An isolated sheet of Ga₂TeSe (P3m1) (2-layer) was studied in PET-OMat-S+D3(BJ) (machine-learned potential), where its cleaving energy equals 0.32 J/m^2.
An isolated sheet of RhTeBr (P3m1) (layer count 1) was studied in rVV10, where its cleaving energy equals 0.42 J/m^2.